Simulation summary

[HSE] NiAuPb2 intermetallic (space group P-3m1, no. 164), (10-10) in-plane biaxial strain of -1.2%: electronic density of states near the Fermi level (within about 0.2 eV) = 0.440 states/eV per atom, average v_F = 8.963 10⁵ m/s, energy relative to the unstrained structure = 0.647 meV per atom, mean in-plane normal stress in the tension-positive convention = -0.686 GPa
[r²SCAN] VIr2Rh intermetallic (space group P4/mmm, no. 123), (110) in-plane biaxial strain of -2%: electronic density of states near the Fermi level (within about 0.2 eV) = 0.466 states/eV per atom, average v_F = 5.442 10⁵ m/s, energy relative to the unstrained structure = 25.52 meV per atom, mean in-plane normal stress in the tension-positive convention = -15.46 GPa
[GGA-PBEsol] titanium palladium phosphide (TiPdP) (space group P-62m, no. 189), using the ScPdP cell parameters: electronic density of states near the Fermi level (within about 0.2 eV) = 0.938 states/eV per atom
[rev-vdW-DF2] Sn3S5Te (space group P3m1, no. 156): electronic density of states near the Fermi level (within about 0.2 eV) = 0.183 states/eV per atom
[r²SCAN] YScAl4 (space group F-43m): electronic density of states near the Fermi level (within about 0.2 eV) = 0.579 states/eV per atom, Voigt–Reuss–Hill shear modulus = 70.47 GPa, Young's modulus (Voigt–Reuss–Hill average) = 167.5 GPa, elastic stiffness constant C11 = 192.4 GPa, elastic stiffness constant C12 = 38.04 GPa, elastic stiffness constant C44 = 66.33 GPa
[HSE] Zr2CoNi intermetallic (space group P21/m, no. 11), at 4 GPa: electronic density of states near the Fermi level (within about 0.2 eV) = 0.609 states/eV per atom
[r²SCAN] hafnium niobium carbide (Hf2NbC3) (space group P-3m1, no. 164), uniaxial strain ∥ [0001]: +1.6%, transverse dimensions constant: electronic density of states near the Fermi level (within about 0.2 eV) = 0.250 states/eV per atom, energy relative to the unstrained structure = 5.158 meV per atom, uniaxial tensile stress (negative in compression) = 8.311 GPa
[r²SCAN] lanthanum cobalt tin silicide (La2Co2SnSi) (space group P4mm, no. 99): electronic density of states near the Fermi level (within about 0.2 eV) = 0.555 states/eV per atom, degree of spin polarisation around E_F = -23.39 %, maximum site-projected spin moment = 1.493 μ_B
[HSEsol+SOC] ZrAuZn2 (space group Fm-3m), on the lattice of TiAuZn2: electronic density of states near the Fermi level (within about 0.2 eV) = 0.380 states/eV per atom, average v_F = 5.789 10⁵ m/s
[HSE] NiTi (space group P21/m): electronic density of states near the Fermi level (within about 0.2 eV) = 0.261 states/eV per atom, average v_F = 4.133 10⁵ m/s
[GFN1-xTB (tight binding)] titanium selenide (Ti2Se3) (space group R-3c, no. 167), (0001) in-plane biaxial strain of -0.5%: electronic density of states near the Fermi level (within about 0.2 eV) = 3.981 states/eV per atom, energy relative to the unstrained structure = 0.251 meV per atom, mean in-plane normal stress in the tension-positive convention = -0.526 GPa
[LDA] MgScAu2Si2 (space group P-6m2): electronic density of states near the Fermi level (within about 0.2 eV) = 0.325 states/eV per atom
[LDA] titanium vanadium tungsten nitride (TiVW2N4) (space group Pmm2, no. 25): electronic density of states near the Fermi level (within about 0.2 eV) = 0.332 states/eV per atom
[r²SCAN] Ga5PBi3Sb (space group Imm2): electronic density of states near the Fermi level (within about 0.2 eV) = 0.051 states/eV per atom
[r²SCAN] TiMoAu intermetallic (space group P4/nmm, no. 129): electronic density of states near the Fermi level (within about 0.2 eV) = 0.484 states/eV per atom, direction-averaged ω_p = 4.187 eV, Drude plasma frequency for light polarized in the basal plane = 4.428 eV, c-axis unscreened plasma energy = 3.657 eV, ρ_0λ averaged over transport directions = 13.86 10⁻¹⁶ Ω m², basal-plane ρλ = 12.79 10⁻¹⁶ Ω m²
[r²SCAN] MgMn4Sn intermetallic (space group F-43m, no. 216): electronic density of states near the Fermi level (within about 0.2 eV) = 1.169 states/eV per atom
[WC] TiVC2 (space group R3m): electronic density of states near the Fermi level (within about 0.2 eV) = 0.593 states/eV per atom, average v_F = 2.419 10⁵ m/s
[r2SCAN+SOC] Nb4Pt intermetallic (space group Fmmm, no. 69): electronic density of states near the Fermi level (within about 0.2 eV) = 1.036 states/eV per atom
[PBEsol+SOC] Mo3Ni2 intermetallic (space group C2/m, no. 12): electronic density of states near the Fermi level (within about 0.2 eV) = 0.523 states/eV per atom
[r2SCAN+D3(BJ)] Nb3Ti2Mo intermetallic (space group Amm2, no. 38): electronic density of states near the Fermi level (within about 0.2 eV) = 1.502 states/eV per atom
[GGA-PBEsol] Ti4Mo3Pt intermetallic (space group Pmmm, no. 47): electronic density of states near the Fermi level (within about 0.2 eV) = 1.029 states/eV per atom, Voigt–Reuss–Hill shear modulus = 59.34 GPa, Young's modulus (Voigt–Reuss–Hill average) = 161.8 GPa, Poisson's ratio from the Hill-averaged bulk and shear moduli = 0.363, polycrystalline longitudinal sound velocity = 5.477 km s⁻¹, S-wave velocity of the polycrystalline material = 2.539 km s⁻¹
[LDA (VWN)+SOC] Nb2RuCu intermetallic (space group Cmmm, no. 65): electronic density of states near the Fermi level (within about 0.2 eV) = 0.852 states/eV per atom, average v_F = 4.404 10⁵ m/s
[r²SCAN] Ta2Mo2CN3 (space group Pmm2, no. 25): electronic density of states near the Fermi level (within about 0.2 eV) = 0.345 states/eV per atom
[r2SCAN+SOC] molybdenum bismuth arsenide (MoBiAs) (space group C2/m, no. 12): electronic density of states near the Fermi level (within about 0.2 eV) = 0.719 states/eV per atom
[optPBE-vdW] IrPdCuGa intermetallic (space group F-43m, no. 216), at 2.5 GPa: electronic density of states near the Fermi level (within about 0.2 eV) = 0.364 states/eV per atom, average v_F = 5.557 10⁵ m/s
[LDA] Pd5Pt (space group P4/mmm): electronic density of states near the Fermi level (within about 0.2 eV) = 2.107 states/eV per atom
[GGA-PBEsol] Rh2Cu3 intermetallic (space group R-3m, no. 166), +1.5% (0001) biaxial strain, out-of-plane dimension fixed: electronic density of states near the Fermi level (within about 0.2 eV) = 0.898 states/eV per atom, energy relative to the unstrained structure = 8.670 meV per atom, mean in-plane normal stress in the tension-positive convention = 6.984 GPa
[LAK] chromium boride (CrB3) (space group R-3m, no. 166): electronic density of states near the Fermi level (within about 0.2 eV) = 0.189 states/eV per atom
[HSE] Nb6MoPt (space group Pm-3): electronic density of states near the Fermi level (within about 0.2 eV) = 0.736 states/eV per atom
[AM05] AuAg3 intermetallic (space group I4/mmm, no. 139): electronic density of states near the Fermi level (within about 0.2 eV) = 0.266 states/eV per atom, average v_F = 12.93 10⁵ m/s
[GGA-PBEsol] TiPdNiAl intermetallic (space group F-43m, no. 216): electronic density of states near the Fermi level (within about 0.2 eV) = 0.854 states/eV per atom, average v_F = 3.081 10⁵ m/s, Voigt–Reuss–Hill shear modulus = 45.67 GPa, Young's modulus (Voigt–Reuss–Hill average) = 126.1 GPa, elastic stiffness constant C11 = 203.4 GPa, elastic stiffness constant C12 = 163.0 GPa
[optPBE-vdW] HfLi intermetallic (space group P4/nmm, no. 129): electronic density of states near the Fermi level (within about 0.2 eV) = 0.579 states/eV per atom